{"compound": "hexagonal Ni2In", "space_group": "P63/mmc", "method": "DFT-PBEsol", "remark": "doubtful: the average over energy may be far from the value at the Fermi level itself, and can even change the other way", "density of states within about 0.2 eV of the Fermi energy [states/eV per atom]": 0.683}
{"compound": "NiPtMo₂", "space_group": "Pmmm", "method": "LDA (VWN)", "density of states within about 0.2 eV of the Fermi energy [states/eV per atom]": 0.817, "average v_F [10⁵ m/s]": 3.569}
{"compound": "LaHfFe4Si4", "space_group": "C2/m", "method": "r2SCAN+rVV10", "density of states within about 0.2 eV of the Fermi energy [states/eV per atom]": 0.689}
{"compound": "NiPdSi₂", "space_group": "Pmn2₁", "system": "applied [001]–[100] shear of +5.4%", "method": "DFT-PBE", "density of states within about 0.2 eV of the Fermi energy [states/eV per atom]": 0.321, "total energy per atom referenced to zero strain [meV atom⁻¹]": 10.97, "shearing stress (τ) [GPa]": 4.706}
{"compound": "TaVSe5", "space_group": "I4mm", "method": "DFT-PBEsol", "density of states within about 0.2 eV of the Fermi energy [states/eV per atom]": 0.664}
{"compound": "GeZnS₂", "space_group": "P4mm", "system": "under an applied pressure of 6 GPa", "method": "rev-vdW-DF2", "density of states within about 0.2 eV of the Fermi energy [states/eV per atom]": 0.268, "average v_F [10⁵ m/s]": 4.626}
{"compound": "WP2", "space_group": "C2/m", "system": "+1.6% uniaxial strain along [010], other dimensions held", "method": "SCAN", "density of states within about 0.2 eV of the Fermi energy [states/eV per atom]": 0.257}
{"compound": "tantalum carbide", "space_group": "P6̄m2", "system": "lattice parameters set to TaN values", "method": "PBE+SOC", "density of states within about 0.2 eV of the Fermi energy [states/eV per atom]": 0.709, "average v_F [10⁵ m/s]": 4.126}
{"compound": "diantimony tetroxide", "space_group": "P4₂/mnm", "method": "PBE+D3", "density of states within about 0.2 eV of the Fermi energy [states/eV per atom]": 0.320}
{"compound": "RuMnLaSi₂", "space_group": "I4̄m2", "system": "+3% axial strain along [100] at fixed cross-section", "method": "DFT-r2SCAN", "density of states within about 0.2 eV of the Fermi energy [states/eV per atom]": 0.324, "spin polarisation in the vicinity of the Fermi level [%]": 23.25, "maximum spin magnetic moment on a single atom [Bohr magnetons]": 3.167}
{"compound": "Sn₂Ni₃Au₂", "space_group": "C2/m", "system": "+1.5% axial strain along [001] at fixed cross-section", "method": "revPBE", "density of states within about 0.2 eV of the Fermi energy [states/eV per atom]": 0.683}
{"compound": "NbSiC₂", "space_group": "P3m1", "system": "under uniaxial strain of +0.75% in the [11̄00] direction", "method": "DFT-PBE", "density of states within about 0.2 eV of the Fermi energy [states/eV per atom]": 0.231}
{"compound": "OsCoNiSi6", "space_group": "P3m1", "method": "DFT-PBE", "density of states within about 0.2 eV of the Fermi energy [states/eV per atom]": 0.358}
{"compound": "LaLiSb₂", "space_group": "P4/nmm", "system": "under biaxial strain of -1.5% in the (001) plane", "method": "WC", "remark": "doubtful", "density of states within about 0.2 eV of the Fermi energy [states/eV per atom]": 0.166}
{"compound": "PtNbSi₂", "space_group": "Pmmm", "method": "PBE+SOC", "density of states within about 0.2 eV of the Fermi energy [states/eV per atom]": 0.579, "average v_F [10⁵ m/s]": 4.724}
{"compound": "WAlN₂", "space_group": "Imm2", "method": "AM05", "density of states within about 0.2 eV of the Fermi energy [states/eV per atom]": 0.316, "average v_F [10⁵ m/s]": 3.870}
{"compound": "CoHfGe₂Si₂", "space_group": "R3m", "system": "under biaxial strain of -3% in the (112̄0) plane", "method": "DFT-r2SCAN", "density of states within about 0.2 eV of the Fermi energy [states/eV per atom]": 0.250}
{"compound": "W2MoGe3Si3", "space_group": "Cm", "system": "+1.5% uniaxial strain along [001]", "method": "LAK", "density of states within about 0.2 eV of the Fermi energy [states/eV per atom]": 0.082}
{"compound": "Re₂SSe₃", "system": "2D form", "method": "WC", "density of states within about 0.2 eV of the Fermi energy [states/eV per atom]": 0.269}
{"compound": "SnPbBi₂O₆", "space_group": "P4/mmm", "method": "DFT-r2SCAN", "remark": "doubtful", "density of states within about 0.2 eV of the Fermi energy [states/eV per atom]": 0.319}
{"compound": "MoBC", "space_group": "P6̄m2", "method": "revPBE", "density of states within about 0.2 eV of the Fermi energy [states/eV per atom]": 0.462, "average v_F [10⁵ m/s]": 5.824}
{"compound": "BiAuAsBr", "space_group": "R3m", "system": "under uniaxial strain of +1.6% in the [11̄00] direction", "method": "DFT (LDA)", "density of states within about 0.2 eV of the Fermi energy [states/eV per atom]": 0.117}
{"compound": "Ti2AgCu", "space_group": "P4mm", "method": "DFT-PBEsol", "density of states within about 0.2 eV of the Fermi energy [states/eV per atom]": 0.576, "average v_F [10⁵ m/s]": 3.867}
{"compound": "CuAgIrRu", "space_group": "P3m1", "method": "DFT-r2SCAN", "density of states within about 0.2 eV of the Fermi energy [states/eV per atom]": 0.770, "average v_F [10⁵ m/s]": 4.711}